First-principles data

At the HSE03 level, Zr3Si3N8 (P-6, hexagonal) shows a calculated band gap Eg of 3.00 eV.
According to PBEsol, Ga2PSb (R3m) (at 8 GPa) has an atomic volume of 21.9 A^3/atom.
At the PBE level, WMoRu6 (P-6m2, hexagonal) (uniaxially strained by -1% along [0001]) shows a lattice constant a of 5.514 angstrom, a length of lattice vector c of 4.317 angstrom, a mass per unit volume of 12.95 g/cm³, an average distance from each atom to its closest neighbor of 2.681 angstrom, a min. Mo–1NN distance of 2.680 angstrom and a d_max from Mo to its first coordination shell of 2.757 angstrom.
At the HSE06+D3(BJ)-ATM level, KBiO2 (R-3m, rhombohedral) shows a calculated direct band gap of 2.780 eV.
At the HSE06 level, Al4P2AsSb (R3m, rhombohedral) shows a calculated direct band gap of 1.410 eV.
At the PBE level, CoAl (cobalt monoaluminide) (R-3m, rhombohedral) (magnetic moments reversed on every other (0001) plane) shows a mass per unit volume of 5.767 g/cm³ and an average distance from each atom to its closest neighbor of 2.494 angstrom. Experimentally, CoAl (Pm-3m) has a density of 6.04 g/cm³ (given as specific gravity).
According to r2SCAN, LaRhIn (P-62m, hexagonal) has an atomic volume of 23.2 A^3/atom.
According to PBE+U, NaBa2Ni3O6 (Fmmm) has a heat of formation of -1.76 eV per atom.
According to HSE06@PBE, a 2D sheet of SnSiS2Se2 (+6% equibiaxial in-plane strain) has a calculated band gap Eg of 1.08 eV.
At the HSE06@PBE level, Cd2ZnS2Se (Imm2, orthorhombic) (uniaxial [010] strain of -3.6%, laterally clamped) shows a calculated band gap Eg of 2.12 eV.
At the PBEsol level, TiPt2Pd (P4mm) (remark: doubtful) shows a D(E) averaged from about 0.2 eV below to about 0.2 eV above EF of 1.093 states/eV per atom.
At the PBEsol level, AuCuO4 (Amm2, orthorhombic) shows a D(E) averaged from about 0.2 eV below to about 0.2 eV above EF of 0.616 states/eV per atom.
According to LDA, ScHF2 (P4/mmm) has a lowest optical-branch frequency at the BZ center (negative for an imaginary mode) of 87.96 cm-1 and a mean electronic dielectric constant ε∞ of 2.906.
At the PBEsol level, wurtzite cadmium(II) sulfide (P63mc, hexagonal) (strained +6.75% in shear between [0001] and [1-100]) shows a lowest optical-branch frequency at the BZ center (negative for an imaginary mode) of 41.75 cm-1.
At the WC level, Fe3Pt2Ni (P4/mmm, tetragonal) (remark: not the ground state) shows a calculated band gap Eg of 0.00 eV.
According to MACE-MPA-0 (machine-learned potential), Mg5S4Se (Cm, monoclinic) has a lowest optical-branch frequency at the BZ center (negative for an imaginary mode) of 70.56 cm-1.
According to PBE, Sc3InAlN5 (Cm) (+3.6% biaxial strain in the (100) plane) has an atomic volume of 11.9 A^3/atom.
According to PBE+U, Hg4CrGaO7 (P63/mmc) has a calculated band gap on the k-point mesh, which may exceed the true gap (0 if below 0.1 eV) of 0.00 eV.
According to PBE, CsNaTe (P4/nmm) has a static dielectric constant ε0 of 9.1.
According to LDA, Zn2GeSiN4 (P21, monoclinic) (-0.5% biaxial strain parallel to (001)) has an E_strained − E_unstrained of 0.726 meV per atom and an avg. in-plane stress (+ = tension) of -2.049 GPa.
At the r2SCAN level, a 2D sheet of MgCdCl4 (in-plane uniaxial ε = +2%, ⊥ shortest lattice translation) shows an ionization potential of 8.23 eV.
According to r2SCAN, Ga5AlAs6 (Cm, monoclinic) has an atomic volume of 22.8 A^3/atom.
At the PBEsol level, LiCaN (Pnma, orthorhombic) (-2% biaxial strain parallel to (001)) shows a calculated band gap Eg of 1.51 eV.
At the PBEsol level, Nb6As5P (C2, monoclinic) shows a compression modulus of 182 GPa.